Computed values

The band of the bend of OH bonded to Si (mixed with the motion of the slab's own bonds; Si-O stretch of OH bonded to Si; the higher in wavenumber of 2 such; 5 modes per cell) at the reacting site before the step O-H* + Si(nPr)(OMe)3 → O-Si(nPr)(OMe)2* + MeOH on α-cristobalite SiO2(101) slab bearing 4.9 single silanols (≡Si-OH) per square nanometer of surface (cell area 1.6 nm²) was studied in DFT (PBEsol) (remark: not checked against measurements; rough, from few k-points), where its total in-plane IR intensity per cell (both components added) equals 390 km/mol.

Within rev-vdW-DF2, the band of the bend of SiH bonded to Ge and two Si (2 modes per cell) at the reacting site after the step SiH4(g) → SiH3* + H* (at the two atoms of one dimer (bare Si and bare Ge)) on otherwise H-covered Si(001)-2×1 (2.4 nm² cell) (remark: not checked against measurements; the product may have lower forms) is found to have an infrared intensity per cell for polarization perpendicular to the surface of 0.5 km/mol.